DFT results

When a free-standing 2D crystal of Bi$_{3}$SbS$_{3}$Te$_{3}$ is calculated with DFT-PBE (remark: doubtful), the ionization energy is 5.67 eV.
When the SnGe$_{4}$SeTe$_{4}$(11$\bar{2}$0) surface in R3m (4.2 Å thick film) is calculated with DFT (LDA), the electron affinity is 4.12 eV.
When NbMoW$_{2}$Se$_{8}$ in Pmm2 is calculated with GFN1-xTB (tight binding), the density of states within about 0.4 eV of the Fermi level is 0.378 states/eV per atom and the energy of mixing from NbW3Se8 and NbMo3Se8 in the Pmm2 structure is -18.70 meV/atom.
We ran DFT-r2SCAN on Bi substituting for Te (next to 4 Cd) in MgCdZnTe3 in P3m1 (1 in 18) and found that its lattice constant a is 4.484 Å, its lattice constant c is 22.46 Å, its mean distance from the doped site to its 4 nearest neighbours is 2.834 Å and its change in volume per atom is 0.222 %.
We ran DFT (LDA) on SnSi7C6Ge2 in Pm and found that its density of states within about 0.4 eV of the Fermi level is 0.104 states/eV per atom.
We ran MS2 on the m-hafnia(001) surface (7.8 Å thick film) (remark: doubtful: the cells may differ in a second way, such as a distortion that only some of them made, so their differences needn't come from the stated change) and found that its ionization energy is 7.34 eV.
We ran DFT (LDA) on the zinc-blende cadmium selenide(110) surface (8.6 Å thick film) and found that its surface energy is 0.46 J/m2.
When the (10$\bar{1}$0) facet of silicon carbide (SiC) in P6$_{3}$/mmc (7.5 Å thick film) is calculated with DFT-PBE, the density of states within about 0.2 eV of the Fermi level is 0.441 states/eV per atom.
When SeS$_{5}$ in P1 is calculated with PBE+D3(BJ), the density is 2.769 g/cm³, the mean distance to the nearest neighbour is 2.102 Å, the lattice constant a is 4.308 Å, the lattice constant b is 6.175 Å, the lattice constant c is 6.188 Å and the mean distance from Se to its 2 nearest neighbours is 2.253 Å.
We ran DFT-PBEsol on a neutral Ga-site vacancy (next to 6 Ga and 6 Ge) in Ga$_{3}$Ge$_{2}$ in R$\bar{3}$m (in the gallium-rich limit, using a cell of 35 atoms) (remark: doubtful: it includes the strain energy of another functional's geometry) and found that its defect formation energy is 0.33 eV.
When the NiCuAl$_{2}$(110) surface in P4/mmm (4.1 Å thick film) is calculated with WC, the density of states within about 0.2 eV of the Fermi level is 0.365 states/eV per atom.
We ran DFT-r2SCAN on the B2 CoTi(110) surface in Pm$\bar{3}$m (4.2 Å thick film) (remark: doubtful) and found that its work function is 4.17 eV.